Computed values

We ran transition-state theory on r2SCAN+rVV10 on the reaction [C2H3O2]* + Hf(MeCp)2Me2 → Me* + [C2H3O2]Hf(MeCp)2Me (Hf(MeCp)2Me2 = dimethylbis(methylcyclopentadienyl)hafnium) at a full inhibitor layer of acetic acid (bound by AcOH + NH2* → C2H3O2* + NH3; 4.3 per nm²), less one molecule per cell, on a-Si$_3$N$_4$ with 4.3 NH$_2$/nm² and 4.3 NH/nm² (A = 1.16 nm², P = 10 Pa) (remark: not checked against measurements; crowded by its periodic images; from a constrained structure, not a true saddle; its edge-sharing tetrahedra may be unusually reactive; one patch of a glass that a learned potential made; the slab has a lower form; with estimated vibrations) and found that its log10 of the net rate per site in s⁻¹ at 150 °C, ignoring competing reactions is -12.9, its log10 of the net rate per site in s⁻¹ at 250 °C, ignoring competing reactions is -10.9 and its log10 of the net rate per site in s⁻¹ at 350 °C, ignoring competing reactions is -9.6.
We ran transition-state theory on r2SCAN+rVV10 on the reaction HfCpCl3 → Hf(C5H5)Cl2* + Cl* (HfCpCl3 = trichloro(cyclopentadienyl)hafnium) at a full inhibitor layer of aniline (bound by aniline → C6H6N* + ½ H2; 1.9 per nm²) on clean (0001) facet of Ru (A = 1.57 nm², P = 10 Pa) (remark: not checked against measurements; an unconfirmed saddle; the inhibitors move aside, over an unknown barrier; the product can fall back, so it assumes a further step that takes 1 s; with estimated vibrations) and found that its log10 of the net rate per site in s⁻¹ at 150 °C, ignoring competing reactions is -16.0, its log10 of the net rate per site in s⁻¹ at 250 °C, ignoring competing reactions is -12.8 and its log10 of the net rate per site in s⁻¹ at 350 °C, ignoring competing reactions is -10.6.
We ran transition-state theory on HSE06-D3(BJ)//r2SCAN+rVV10 on the reaction [C2HN3]H* + RuO4 → [C2HN3]ORuO2(OH)* at a full inhibitor layer of 1,2,4-triazole (bound by triazole + OH* → C2H2N3* + H2O; 3.4 per nm²) on OH-terminated amorphous SiO$_2$ (4.1 OH nm⁻²) (A = 1.45 nm², P = 10 Pa) (remark: not checked against measurements; one patch of a glass that a learned potential made; the slab has a lower form; with estimated vibrations) and found that its log10 of the net rate per site in s⁻¹ at 150 °C, ignoring competing reactions is -7.4, its log10 of the net rate per site in s⁻¹ at 250 °C, ignoring competing reactions is -5.9 and its log10 of the net rate per site in s⁻¹ at 350 °C, ignoring competing reactions is -4.9.
When the reaction TaCl5 → TaCl4* + Cl* at a full inhibitor layer of aniline (bound by aniline → C6H6N* + ½ H2; 2.0 per nm²) on clean (110) facet of W (A = 1.48 nm², P = 10 Pa) is calculated with transition-state theory on optB88-vdW//r2SCAN+rVV10 (remark: not checked against measurements; the inhibitors move aside, over an unknown barrier; with estimated vibrations), the log10 of the net rate per site in s⁻¹ at 250 °C, ignoring competing reactions is 4.1, the log10 of the net rate per site in s⁻¹ at 400 °C, ignoring competing reactions is 4.0 and the log10 of the net rate per site in s⁻¹ at 550 °C, ignoring competing reactions is 4.0.
We ran transition-state theory on optB88-vdW//r2SCAN+rVV10 on the reaction C5H4N* + H2O → pyridine + OH* at a full inhibitor layer of pyridine (bound by pyridine → C5H4N* + ½ H2; 4.5 per nm²) on bare TiN(100) (1.78 nm² cell, gas at 10 Pa) (remark: r2SCAN+rVV10 missed its lab check on layers' densities and losses) and found that its log10 of the net rate per site in s⁻¹ at 150 °C, ignoring competing reactions is 4.1, its log10 of the net rate per site in s⁻¹ at 250 °C, ignoring competing reactions is 4.7, its log10 of the net rate per site in s⁻¹ at 350 °C, ignoring competing reactions is 4.7 and its log10 of the net rate per site in s⁻¹ at 450 °C, ignoring competing reactions is 4.6.
We ran transition-state theory on optB88-vdW//r2SCAN+rVV10 on the reaction O-H* + MoO2Cl2 → O-MoO2Cl* + HCl at a full inhibitor layer of pyrrole (bound by pyrrole + OH* → C4H4N* + H2O; 2.7 per nm²) on OH-terminated amorphous Al$_2$O$_3$ (7.2 OH nm⁻²) (A = 1.11 nm², P = 10 Pa) (remark: not checked against measurements; one patch of a glass that a learned potential made; the slab has a lower form; with estimated vibrations) and found that its log10 of the net rate per site in s⁻¹ at 250 °C, ignoring competing reactions is -0.5, its log10 of the net rate per site in s⁻¹ at 400 °C, ignoring competing reactions is -0.5 and its log10 of the net rate per site in s⁻¹ at 550 °C, ignoring competing reactions is -0.5.
When the reaction HfCl4 → HfCl3* + Cl* at a full inhibitor layer of trimethoxy(propyl)silane (bound by Si(nPr)(OMe)3 + H* → SiC5H13O2* + CH4O; 2.5 per nm²), less one molecule per cell, on OH-terminated amorphous HfO$_2$ (6.7 OH nm⁻²) (A = 1.19 nm², P = 10 Pa) is calculated with transition-state theory on r2SCAN+rVV10 (remark: not checked against measurements; from a constrained structure, not a true saddle; one patch of a glass that a learned potential made; the product can fall back, so it assumes a further step that takes 1 s; with estimated vibrations), the log10 of the net rate per site in s⁻¹ at 150 °C, ignoring competing reactions is -6.5, the log10 of the net rate per site in s⁻¹ at 250 °C, ignoring competing reactions is -5.2 and the log10 of the net rate per site in s⁻¹ at 350 °C, ignoring competing reactions is -4.5.
When the reaction [CH2O]* + Mo(cht)(CO)3 → [CH2O]Mo(cht)(CO)2* + CO (Mo(cht)(CO)3 = tricarbonyl(cycloheptatriene)molybdenum) at a full inhibitor layer of trimethoxy(propyl)silane (bound by Si(nPr)(OMe)3 → SiC5H13O2* + CH2O* + ½ H2; 2.0 per nm²) on clean (110) facet of Mo (A = 1.54 nm², P = 10 Pa) is calculated with transition-state theory on rev-vdW-DF2//r2SCAN+rVV10 (remark: not checked against measurements; a spectator ligand has slipped on or left its metal; no saddle was found; the products lie above the transition state; with estimated vibrations), the log10 of the net rate per site in s⁻¹ at 150 °C, ignoring competing reactions is -31.1, the log10 of the net rate per site in s⁻¹ at 250 °C, ignoring competing reactions is -25.1 and the log10 of the net rate per site in s⁻¹ at 350 °C, ignoring competing reactions is -20.9.